Calculated properties

Crystal & Symmetry & Case & Functional & Wire-grid extinction ratio (ER) at λ = 193 nm [dB] & Pass-axis transmittance of the wire grid at 193 nm [%] \\
\hline
LiCu$_3$HfTiO$_6$ & C2, No. 5 & - & Meep, on r2SCAN+U with the gap of HSE06 & 33.9 & 28 \\
La5YO6Te3 & Imm2 & - & Meep, on r2SCAN+rVV10 with the gap of HSE06 & 34.8 & 25 \\
L12 HfPt$_3$ & Pm$\bar{3}$m, No. 221 & - & Meep, on r2SCAN & 18.4 & 29 \\
DyErNi$_3$P$_3$O & P4/nmm, No. 129 & - & Meep, on r2SCAN & 38.2 & 27 \\
PrN & R3m, No. 160 & - & Meep, on r2SCAN with the gap of HSE06 & 38.7 & 20 \\
Gd$_2$Y$_2$O$_4$TeF$_2$ & I4/mmm, No. 139 & gap: HSE06, wavelength: 193, period: 100, width: 30, height: 150 & Meep, on r2SCAN with the gap of HSE06 & 40.9 & 26 \\
InSb3O6 & P21 & - & Meep, on r2SCAN+rVV10 with the gap of HSE06 & 41.1 & 29 \\
Sb$_2$TeSe$_2$ & R3m, No. 160 & - & Meep, on r2SCAN+rVV10 with the gap of HSE06 & 6.5 & 20 \\
CaDy$_3$Ni$_6$P$_6$O$_2$ & Pmma, No. 51 & - & Meep, on r2SCAN & 33.6 & 27 \\
Ni$_2$CrWO$_8$ & P2, No. 3 & - & Meep, on r2SCAN with the gap of HSE06 & 25.8 & 28 \\
ThOTe & P4/nmm, No. 129 & - & Meep, on r2SCAN+rVV10 with the gap of HSE06 & 29.0 & 27 \\
SrGeN$_2$ & P2$_1$/c, No. 14 & - & Meep, on r2SCAN with the gap of HSE06 & 39.1 & 20 \\
Sr$_2$NiH$_6$ & Cmce, No. 64 & - & Meep, on r2SCAN with the gap of HSE06 & 24.4 & 33 \\
BiScCl$_6$ & R3, No. 146 & gap: G0W0, wavelength: 193, period: 100, width: 30, height: 150 & Meep, on r2SCAN with the gap of G0W0@r2SCAN & 18.1 & 33 \\
Pb$_4$HfSn$_3$O$_{12}$ & R3, No. 146 & - & Meep, on r2SCAN+rVV10 with the gap of HSE06 & 47.3 & 28 \\
YBr2 & I4/mmm & gap: HSE06, wavelength: 193, period: 100, width: 30, height: 150 & Meep, on r2SCAN & 38.9 & 18 \\